Computed values

HCOOH* → COOH* + H* on ethylbenzene-precovered Ru(10-15) (1.8 molecules/nm²), 1.69 nm² cell, PhEt: ethylbenzene; harmonic transition-state theory on r2SCAN+rVV10//rev-vdW-DF2 (remark: the same calculation in rev-vdW-DF2 missed its lab check on clean surfaces' barriers; the saddle is mainly another motion than the bond's breaking); log10(k_rev/s⁻¹) at 300 °C, per site at unit coverages: 4.6
clean Mo(110) surface, C atom (in C10H24N3W; bonded to 3 H and C; one of 6 alike) of reacted W(NtBu)2(NMe2)2 (split into C10H24N3W (on Mo) and C2H6N (on Mo)), areal coverage of 0.65 per square nanometer; r2SCAN on r2SCAN+rVV10 geometries (remark: other products may be lower); Bader charge on C in the ground state: 0.00 e; range of initial-state C 1s core-level shifts among like atoms (max − min): 0.50 eV
Ge (Fd-3m) with Be on 1.56% of the Ge sites (6.8×10²⁰ cm⁻³), periodic array of neutral dopants, at the undoped r2SCAN lattice, no spin-orbit coupling, conduction band edge taken at L; LAK on r2SCAN geometries (remark: not checked against measurements); energy difference between the valence band edge and the Fermi level (E_v − E_F): 0.473 eV; Fermi level position below the conduction band minimum: 1.168 eV
amorphous Ga2O3, Ga atom (bonded to 4 O; 3.32 Å from the defect) at an O vacancy holding one H (charge -1; as H on metal; the missing O was bonded to 3 Ga; nearest metals Ga at 1.9 Å, Ga at 1.9 Å, Ga at 2.0 Å, Ga at 2.6 Å and Ga at 3.2 Å); DFT-r2SCAN (remark: not checked against measurements; a learned potential made the glass; metals trap two of the electrons; without the cell's charged background, about 0.2 eV higher per unit of positive charge; with the core hole its sign may differ); ΔE_B(Ga 1s, initial state) with respect to the pristine-film Ga average: -0.26 eV; Ga 1s BE shift (initial state only, same atom, defective minus pristine): -0.48 eV
tetragonal ZrSiO4 (zirconium silicate) in I4_1/amd, P–vacancy defect pair (PSi–VZr), charge state -1; DFT-r2SCAN (remark: such values missed their lab check); initial-state contribution to the O 1s XPS binding-energy shift from the pristine crystal, averaged over 2 atoms 4.6 Å from the defect centre: -0.15 eV
hydrogen-passivated Si0.5Ge0.5(100)-2×1 surface (one H on each dimer atom), C atom (in C6H18N3Sn; bonded to 3 H and N; one of 6 alike) of the adsorbed product of the step Si-H* + Sn(NMe2)4 → Si-Sn(NMe2)3* + HNMe2, areal coverage of 0.82 per square nanometer; r2SCAN on r2SCAN+rVV10 geometries (remark: one random arrangement of the alloy; the product may have lower forms); Bader charge on C in the ground state: 0.37 e; q_Bader(C) with the core hole (hole charge included): -0.75 e; screening electrons gained by the adsorbate with the core hole (Bader count, which overstates charge transfer): 0.25; range of initial-state C 1s core-level shifts among like atoms (max − min): 0.15 eV
wurtzite gallium nitride in P6_3mc, As–Ca defect pair (AsN–CaGa), charge 0, spin 1/2, about C3v symmetry, nucleus: Ga with 4 N at 1.92 to 2.02 Å, 5.06 Å from the atom with the most spin, mean of 3 alike; DFT-HSE06 (remark: the isotropic part lacks core polarization); ⁶⁹Ga principal hyperfine coupling constant (smallest in magnitude): -2.63 MHz; gallium-69 hyperfine parameter along the principal axis of second-strongest coupling: -5.50 MHz; largest-magnitude principal value of the ⁶⁹Ga hyperfine tensor: -5.58 MHz
single Sb adatom on the Al(111) surface; transition-state theory on PBEsol with r2SCAN+rVV10's prefactor (remark: the same calculation in r2SCAN+rVV10 missed its lab check on barriers); single-path hopping rate in the most favourable direction at 25 °C: 9.8e+08 s⁻¹; single-path hopping rate in the most favourable direction at 100 °C: 4.6e+09 s⁻¹; single-path hopping rate in the most favourable direction at 250 °C: 2.6e+10 s⁻¹; single-path hopping rate in the most favourable direction at 400 °C: 7e+10 s⁻¹
zinc-blende GaAs in F-43m, B on Ga's site next to a vacancy of Ga, charge 0, spin 3/2, about Cs symmetry, nucleus: As with 1 B at 2.16 Å and 3 Ga at 2.49 Å, 3.47 Å from the atom with the most spin; r2SCAN on HSE06 geometries (remark: the ground state is unsure; the isotropic part lacks core polarization; in a test radical the isotropic part was over 25% off the all-electron value); Fermi contact hyperfine constant of ⁷⁵As: 25.7 MHz; ⁷⁵As anisotropic hyperfine constant b (A∥ = a + 2b): 5.69 MHz
Rh in Fm-3m, cleavage through a sheet of Mo on Rh sites in the (111) plane, 4.0 Mo per nm² or 1 per 4 primitive cells of the plane, neutral cell, cut between atomic planes 2.19 Å apart; DFT-r2SCAN (remark: r2SCAN probably overstates the clean faces' magnetism); tensile stress across the cleavage plane when rigidly opened by 0.25 Å: 30.5 GPa; tensile stress across the cleavage plane when rigidly opened by 0.45 Å: 36.3 GPa; tensile stress across the cleavage plane when rigidly opened by 0.65 Å: 34.7 GPa; tensile stress across the cleavage plane when rigidly opened by 0.9 Å: 29.0 GPa; tensile stress across the cleavage plane when rigidly opened by 1.4 Å: 16.6 GPa; tensile stress across the cleavage plane when rigidly opened by 2.2 Å: 5.45 GPa
isolated Ta adatom at the B-type step (triangular microfacet) on Cu(111); transition-state theory on r2SCAN+rVV10 (remark: this method missed its lab check on barriers; the adatom is metastable, as it's lower once it enters or rearranges the surface; functionals disagree on its spin; the prefactor is assumed, and may be tenfold off; only a scale, as the barrier is under 3 kT); exchange rate per path for step descent at 25 °C: 2.2e+11 s⁻¹; exchange rate per path for step descent at 100 °C: 3.3e+11 s⁻¹
one additional C atom incorporated in an amorphous Al60Ti40 matrix, averaged over cells; r2SCAN on a learned potential's geometries (remark: a learned potential made the glass); mean hop length along the easiest endless path: 1.6 Å
a bilayer of GaSe-type In2SSe (S-In-In-Se from the bottom) in AbbA CbbC stacking, sites lettered from the bottom, anions in capitals; DFT (LDA) (remark: not checked against measurements); energy referenced to the AbbA BaaB stacking configuration: -4.44 meV per unit cell; vertical distance between the nearest atomic planes of adjacent layers: 2.765 Å; change in electrostatic potential from the bottom vacuum to the top vacuum: 336.7 mV; ω_shear (rigid layers): 16.8 cm^-1; interlayer breathing frequency ω_LB in the rigid-layer model: 24.6 cm^-1
diamond-cubic Ge in Fd-3m, Cr on Ge's site, at the measured lattice, charge -1, spin 3/2, about C3v symmetry, nucleus: Ge with 3 Ge at 2.42 to 2.46 Å and 1 Cr at 2.46 Å, 2.46 Å from the atom with the most spin, mean of 3 alike; DFT-HSE06 (remark: may be spin-contaminated; sensitive to the k-mesh); Voronoi spin population of the atom: -0.131 electrons; l = 0 projected spin population in the atom's PAW sphere: -0.028 electrons; PAW-sphere p spin population of the atom: -0.094 electrons; d-orbital spin population in the atom's PAW sphere: 0.011 electrons
α-cristobalite SiO2(101) with 4.9 single silanols per nm², band of the O-H stretch of hydrogen-bonded OH bonded to Hf and Si (one mode per cell) at the reacting site after the step O-H* + HfI4 → O-HfI3* + HI, 1.6 nm² cell; rev-vdW-DF2 (remark: such values missed their lab check in r2SCAN+rVV10; the product may have lower forms); wave number (harmonic): 3341 cm^-1
interstitial O atom in the vicinity of the a-Al2O3/a-In3GaZn2O8 interface, interface 1, 2.4 Å into a-In3GaZn2O8, bonds to 2 Ga + 1 O (q = +2) and to 2 Ga + 1 Zn (q = -2); DFT-HSE06 (remark: one site in one model; its depth differs with its charge); M_tot (spin) for charge state -1: 1 μB; O–Al bond length, the shortest bond of the O atom, in charge state -1: 1.769 Å; IAO charge of the O atom, charge state -1: -0.75 e; max. Hirshfeld spin per atom (O, q = -1): 0.47 μB